Simulation summary

With one-shot HSE06 on r2SCAN+rVV10 orbitals and geometries, we obtain for a free-standing (100) film of 6 cation layers cut from polar orthorhombic (Pca21) HfO2 (polar axis c, 1×2 cell, bare, doped with 2 Y for Hf and 1 O vacancy per 51 Å² cell, dopants in the middle layers) (remark: not checked against measurements; the doped film is only metastable) a solution energy (taking up bixbyite Y2O3 and giving off monoclinic HfO2) of 0.703 eV per Y.